Computed values

| compound | method | remark | activation barrier from the separately adsorbed reactants [eV] |
|---|---|---|---|
| reaction MoCp2Cl2* + BH2* → MoCp2Cl* + BH2Cl* on Mo(110) | rev-vdW-DF2 | this method missed its lab check; the barrier may be far too high, as the path may not begin at the reactant's lowest pose | 1.74 |